Calculated properties

Task: estimate the r2SCAN result for orthorhombic ZrGeTe<sub>4</sub>(110) surface (Cmc2<sub>1</sub>) (7.7 Å slab).
Answer: mean nearest-neighbour distance 2.715 Å, slab thickness between the outermost nuclei 7.483 Å and minimum distance between any two atoms 2.546 Å